Calculated properties

r2SCAN+rVV10 run on cubic Mg3CdTe4 (P-43m, #215), titanium in an interstitial position (Ti(i)), chemically ordered alloy finished: QTAIM charge of the Ti atom with the defect in the +3 charge state = 1.39 e, QTAIM charge of the Ti atom with the defect in the +2 charge state = 1.19 e, QTAIM charge of the Ti atom with the defect in the +1 charge state = 0.87 e, QTAIM charge of the Ti atom with the defect in the 0 charge state = 1.05 e
r2SCAN run on luzonite Ga3AlAs4, titanium in an interstitial position (Ti(i)), chemically ordered alloy finished: QTAIM charge of the Ti atom with the defect in the +2 charge state = 1.24 e, QTAIM charge of the Ti atom with the defect in the +1 charge state = 1.07 e